Calculated properties

Formula & System & Functional & Remark & Energy of adsorption before the reaction step (negative if bound) [eV] & Energy of the separated products relative to the separated reactants [eV] \\
\hline
Si(111) terminated with one H per outermost Si atom & etch step (*Si)SiCl3 + Cl(g) → *Si• + SiCl4(g) (Cl• breaking the last Si-Si back bond; once the site has reacted with 2 HCl), lateral cell area of 1.15 nm² & r2SCAN+rVV10 & not checked against measurements; without the halogen atom's spin-orbit coupling & -0.32 & -2.77 \\